Simulation summary

Compound	Symmetry	Functional	Second-order elastic constant C46 [GPa]
CaY2ScAs4	P2/m	r2SCAN	18.9